B2 InRh, +1.6% biaxial strain in the (110) plane / r²SCAN / electronic DOS in a window of about ±0.2 eV centered on the Fermi energy: 0.535 states/eV per atom / Fermi velocity averaged over the Fermi surface: 4.371 10⁵ m/s / strain energy: 5.736 meV/atom / average in-plane normal stress (+ tensile, − compressive): 3.340 GPa
TiIrZnCu [F-43m] / r²SCAN / electronic DOS in a window of about ±0.2 eV centered on the Fermi energy: 0.830 states/eV per atom / Fermi velocity averaged over the Fermi surface: 3.600 10⁵ m/s
D022 Pd₃Nb, +5.4% shear strain between [110] and [001] / HSE06 / electronic DOS in a window of about ±0.2 eV centered on the Fermi energy: 0.336 states/eV per atom / Fermi velocity averaged over the Fermi surface: 5.925 10⁵ m/s / strain energy: 16.01 meV/atom / τ: 6.285 GPa
SnSeTe [P3̄m1], on the lattice of PtSeTe / MGGAC / electronic DOS in a window of about ±0.2 eV centered on the Fermi energy: 0.326 states/eV per atom
AlCuMg₆ [Amm2] / OFR2 (remark: doubtful) / electronic DOS in a window of about ±0.2 eV centered on the Fermi energy: 0.298 states/eV per atom
Ru₃WTa [Cmcm] / rev-vdW-DF2 / electronic DOS in a window of about ±0.2 eV centered on the Fermi energy: 0.720 states/eV per atom
ZrSi₂CGe₂ [Imm2], -1.5% biaxial strain in the (100) plane / r²SCAN / electronic DOS in a window of about ±0.2 eV centered on the Fermi energy: 0.288 states/eV per atom / average in-plane normal stress (+ tensile, − compressive): -2.010 GPa
NiPd₅ [P4/mmm] / BEEF-vdW / electronic DOS in a window of about ±0.2 eV centered on the Fermi energy: 1.623 states/eV per atom / DOS spin polarization near EF: -46.38 % / G_Hill: 54.16 GPa / VRH Young's modulus: 144.8 GPa / elastic constant C11: 229.0 GPa / elastic constant C12: 83.51 GPa
NbHfC₂ [R3̄m], +1% biaxial strain in the (11-20) plane / PBEsol (remark: doubtful: the average over energy may be far from the value at the Fermi level itself, and can even change the other way) / electronic DOS in a window of about ±0.2 eV centered on the Fermi energy: 0.321 states/eV per atom
NiMg₂ [I4/mcm] / BEEF-vdW (remark: doubtful) / electronic DOS in a window of about ±0.2 eV centered on the Fermi energy: 0.348 states/eV per atom
Sr2AgMg [P4/mmm] / HSE06 / electronic DOS in a window of about ±0.2 eV centered on the Fermi energy: 0.715 states/eV per atom
RhTi₃ [Cmcm] / vdW-DF / electronic DOS in a window of about ±0.2 eV centered on the Fermi energy: 1.072 states/eV per atom
Co₅Ti [Cmmm] / LDA / electronic DOS in a window of about ±0.2 eV centered on the Fermi energy: 1.125 states/eV per atom / DOS spin polarization near EF: -40.75 % / maximum site-projected spin moment: 1.256 Bohr magnetons
CuPtBa₂N [P4/mmm] / vdW-DF-cx / electronic DOS in a window of about ±0.2 eV centered on the Fermi energy: 0.407 states/eV per atom
Al₂Co₃Ge₂ [Immm] / r²SCAN / electronic DOS in a window of about ±0.2 eV centered on the Fermi energy: 0.412 states/eV per atom
PbZnAg₂S₂Te₂ [Fmm2] / r2SCAN+SOC / electronic DOS in a window of about ±0.2 eV centered on the Fermi energy: 0.287 states/eV per atom